Crystal; Symmetry; Case; Theory; Remark; Result; observed
NaCa6GdF16; Cm, No. 8; -; r2SCAN; -; "theoretical density 4.04 g cm⁻³; energy relative to competing phases 35 meV/atom"; -
AgInSn2Se2S4; I4_1/amd, No. 141; point defect Va(Ag)⁰; r2SCAN; -; vacancy-induced change in total magnetic moment 0.00 μB; -
V3Ru2Au2; I4/mmm, No. 139; -; the RPA on the rivals' mixture (on r2SCAN's orbitals); -; ΔE_RPA relative to the competing phase mixture 91 meV/atom; -
wollastonite (CaSiO3); P-1; -; r2SCAN; -; formation energy from the elements -3.3 eV/atom; formation enthalpy -1628.4 kJ/mol, or -3.3754 eV/atom (α (cyclowollastonite), 298.15 K)
Sc2CoGa; P4/mmm, No. 123; (001) face; r2SCAN; -; surface formation energy 1.7 J/m²; -
CaHg10TcTe4S8; P1; -; r2SCAN+rVV10; -; formation energy from the elements -0.3 eV/atom; -
Ti2Ta9S2; I4/mmm; -; r2SCAN; -; incompressibility 87 GPa; -
Li5IrPd4In6; F-43m, No. 216; (311) face; r2SCAN+rVV10; -; surface formation energy 1.2 J/m²; -
Hg3BeS4; I-42m; -; r2SCAN; -; minimum swap energy ΔE_swap over pairs of unlike atoms 0.46 eV; -
ZrTi2N3; P-3m1, No. 164; -; r2SCAN; -; average volume per atom 10 A^3/atom; -
Ni3Pt7; C2/m, No. 12; (310) face; r2SCAN; -; surface formation energy 1.8 J/m²; -
Sr3Lu2Si3O12; Ia-3d, No. 230; -; HSE06; -; formation energy from the elements -3.3 eV/atom; -
barium bismuthate; Pnma, No. 62; -; PBEsol; -; net magnetization 0.0 Bohr magnetons per atom; -
Sr8O7(O2); Pmma, No. 51; -; r2SCAN; -; average volume per atom 17 A^3/atom; -
Nb4CuC3Bi; P3m1, No. 156; (0001) face; the study of adsorption in HSE06 (starting from r2SCAN's structures); -; ΔE_H* (HSE06) -0.39 eV; -
MgGa3OS4Cl; P-3m1, No. 164; -; HSE06; -; computed band gap 2.3 eV; -
LiMg4RhF12; I4_1md, No. 109; -; r2SCAN; -; formation energy from the elements -3.3 eV/atom; -
Rb2Cu3O4; I4/mmm; -; r2SCAN+U+rVV10; the magnetic order is undecided; net magnetization 0.1 Bohr magnetons per atom; -
Li4Al4AsSe6Br; F-43m, No. 216; -; HSE06; -; computed E_g^dir 3.30 eV; -
Rb2MgCl4; I4/mmm; -; HSE06; -; formation energy from the elements -2.1 eV/atom; -
Nb2CuAl3; R-3m, No. 166; -; r2SCAN; -; net magnetization 0.0 Bohr magnetons per atom; -
Cs6Pb5InBr18; P-1, No. 2; (100) face; r2SCAN+rVV10; -; surface formation energy 0.2 J/m²; -
SbTe3; P-3m1, No. 164; (0001) face; r2SCAN+rVV10; -; surface formation energy 0.2 J/m²; -
lead-tin yellow type I; P4_2/mbc, No. 135; (100) face; r2SCAN; -; surface formation energy 0.4 J/m²; -